Calculated properties

Task: estimate the PBEsol result for AlC2Hf4Sb in P-6m2, #187.
Answer: density of electronic states g(E) within roughly 0.4 eV on either side of the Fermi level 0.368 states/eV per atom

Task: estimate the mBEEF result for MnSe3V in Pm, #6.
Answer: density of electronic states g(E) within roughly 0.4 eV on either side of the Fermi level 0.444 states/eV per atom and maximum spin magnetic moment on a single atom 3.835 μ_B

Q: What does PBEsol give for a cesium dopant on a barium site (next to 8 As and 6 Pd) in As3Ba2Pd3 in Immm, #71 (1-in-8 replacement)?
A: The density of electronic states g(E) within roughly 0.4 eV on either side of the Fermi level is 0.416 states/eV per atom.

Q: What does TM give for Ni5Sn in R32, #155 (remark: doubtful: the average over energy may be far from the value at the Fermi level itself, and can even change the other way)?
A: The density of electronic states g(E) within roughly 0.4 eV on either side of the Fermi level is 1.424 states/eV per atom.

Task: estimate the HSE06 result for Cu2Rh7Sr3 in C2/m, #12.
Answer: density of electronic states g(E) within roughly 0.4 eV on either side of the Fermi level 0.627 states/eV per atom

Q: What does HSE06 give for neutral silicon on the tungsten site in C3NbSiW in P3m1, #156 (calculated in a cell of 24 atoms)?
A: The density of electronic states g(E) within roughly 0.4 eV on either side of the Fermi level is 0.228 states/eV per atom.

Task: estimate the PBEsol result for Lu substituting for Ti in TiCr2 in Fd-3m (1 in 8).
Answer: density of electronic states g(E) within roughly 0.4 eV on either side of the Fermi level 0.757 states/eV per atom

Task: estimate the HSE12s result for an iron dopant on a gallium site (site 3 of 8) in Ga8N3P3Sb2 in Cm, #8 (6.25% Fe substitution).
Answer: density of electronic states g(E) within roughly 0.4 eV on either side of the Fermi level 0.052 states/eV per atom, spin polarization around the Fermi energy 5.73 %, net μ_spin per cell 3.959 μ_B and maximum spin magnetic moment on a single atom 3.483 μ_B

Q: What does PBEsol give for Ba substituting for La (next to 10 Mg and 3 Pd) in Mg4La2PtPd in Amm2 (1 in 6)?
A: The density of electronic states g(E) within roughly 0.4 eV on either side of the Fermi level is 0.572 states/eV per atom.

Q: What does r²SCAN give for a calcium dopant on a magnesium site in MgMoRh2 in P4/mmm, #123 (1-in-8 replacement)?
A: The density of electronic states g(E) within roughly 0.4 eV on either side of the Fermi level is 0.649 states/eV per atom.

Task: estimate the vdW-DF3-opt1 result for a neutral missing nitrogen atom (next to 3 Ti and 3 V) in CNTiV in R3m, #160 (calculated in a cell of 32 atoms).
Answer: density of electronic states g(E) within roughly 0.4 eV on either side of the Fermi level 0.484 states/eV per atom

Q: What does HSE06 give for Mn substituting for Ta in HfTaNb6 in Amm2 (25% Mn)?
A: The density of electronic states g(E) within roughly 0.4 eV on either side of the Fermi level is 0.983 states/eV per atom.

Q: What does HSEsol give for a tungsten dopant on a molybdenum site in MoRu5 in P-6m2, #187 (16.7% W substitution)?
A: The density of electronic states g(E) within roughly 0.4 eV on either side of the Fermi level is 0.698 states/eV per atom.

Task: estimate the HSE06 result for a gold dopant on a platinum site (site 1 of 3) in AlPt5 in Cmmm, #65 (1-in-30 replacement).
Answer: density of electronic states g(E) within roughly 0.4 eV on either side of the Fermi level 0.529 states/eV per atom

Q: What does LDA give for Lu substituting for Sn in Mn3Sn in P63/mmc (1 in 6)?
A: The density of electronic states g(E) within roughly 0.4 eV on either side of the Fermi level is 1.376 states/eV per atom, the spin polarization around the Fermi energy is 36.41 %, the net μ_spin per cell is 28.6 μ_B and the maximum spin magnetic moment on a single atom is 1.700 μ_B.

Task: estimate the HSE06 result for an aluminum dopant on a gallium site in GaPtV6 in Pm-3, #200 (1-in-4 replacement).
Answer: density of electronic states g(E) within roughly 0.4 eV on either side of the Fermi level 0.689 states/eV per atom

Q: What does TM give for U3Si in I4/mcm?
A: The density of electronic states g(E) within roughly 0.4 eV on either side of the Fermi level is 2.130 states/eV per atom.

Q: What does optB86b-vdW give for a tungsten dopant on an aluminum site in AlCTi2 MAX phase in P63/mmc, #194 (1-in-8 replacement)?
A: The density of electronic states g(E) within roughly 0.4 eV on either side of the Fermi level is 0.576 states/eV per atom.

Task: estimate the r2SCAN+SOC result for a silver dopant on a copper site (next to 8 Cu) in D03 AlCu3 (1-in-24 replacement).
Answer: density of electronic states g(E) within roughly 0.4 eV on either side of the Fermi level 0.264 states/eV per atom

Q: What does PBEsol give for Al4CoPt2 in R-3m, #166?
A: The density of electronic states g(E) within roughly 0.4 eV on either side of the Fermi level is 0.255 states/eV per atom.

Task: estimate the HSE06 result for a neutral tellurium interstitial in PtSe2Te2Zr in P-3m1, #164 (calculated in a cell of 24 atoms).
Answer: density of electronic states g(E) within roughly 0.4 eV on either side of the Fermi level 0.290 states/eV per atom

Task: estimate the PBEsol result for Hf6PtSn in Pm-3, #200.
Answer: density of electronic states g(E) within roughly 0.4 eV on either side of the Fermi level 0.934 states/eV per atom

Task: estimate the r2SCAN+rVV10 result for neutral oxygen at an interstitial site in Co5Ge in Cmmm, #65 (calculated in a cell of 36 atoms).
Answer: density of electronic states g(E) within roughly 0.4 eV on either side of the Fermi level 0.720 states/eV per atom, spin polarization around the Fermi energy -58.92 %, net μ_spin per cell 51.06 μ_B and maximum spin magnetic moment on a single atom 1.971 μ_B

Q: What does r²SCAN give for a neutral missing tin atom in CsSbSn in C2/m, #12 (calculated in a cell of 36 atoms)?
A: The density of electronic states g(E) within roughly 0.4 eV on either side of the Fermi level is 0.272 states/eV per atom.